Calculated properties

Task: estimate the HSEsol result for the (010) surface of Ni₂Ti₄P₃ (Amm2, No. 38) (10.7-Å-thick slab) (remark: doubtful: it includes the strain energy of another functional's geometry).
Answer: surface formation energy 2.53 J/m2

Task: estimate the r²SCAN+rVV10 result for a neutral As interstitial in AsNbO4 (P21) (24-atom cell).
Answer: total magnetic moment per cell 1 Bohr magnetons and largest single-site spin moment (m_max) 0.368 Bohr magnetons

Q: What does HSE06 hybrid DFT give for Ag2CuTaTe4 (P-42m)?
A: The volume is 31.7 Å³ per atom.

Task: estimate the HSE12 result for As(Ge) (site 3 of 7) in Sn₃Ge₇Si₂ (Cm, No. 8) (on 1 of 21 sublattice sites).
Answer: DOS near EF (about ±0.4 eV) 0.136 states/eV per atom

Q: What does LAK give for Si(O) in wurtzite BeO (on 1 of 24 sublattice sites)?
A: The total magnetic moment per cell is 2 Bohr magnetons and the largest single-site spin moment (m_max) is 0.555 Bohr magnetons.

Q: What does HSE06 hybrid DFT give for the (11-20) surface of RbMgRhCl6 (P312) (6.2 Å film)?
A: The computed minimum direct band gap is 2.633 eV.

Task: estimate the DD-r²SCANH result for orthorhombic ZrCaO₃ (Pnma, No. 62).
Answer: computed E_gap 6.44 eV

Task: estimate the DFT (PBEsol) result for the (112̄0) surface of GaZnBa (P6₃/mmc, No. 194) (8.7-Å-thick slab).
Answer: DOS near EF (about ±0.2 eV) 1.131 states/eV per atom